Simulation summary

With PET-OMAD-S (machine-learned potential), we obtain for the ordered CdS$_{0.5}$Te$_{0.5}$(11-20) surface (R3m, No. 160) (6.7 Å thick film) a surface energy γ of 0.28 J/m².